ordered ZnGeP₁.₅Sb₀.₅ (C2, monoclinic) was studied in PET-OMat-S (machine-learned potential), where its bulk modulus B equals 63 GPa.